Task: estimate the SevenNet-l3i5 (machine-learned potential) result for NiCu5 in C2/m.
Answer: formation energy from the elements 0.0 eV/atom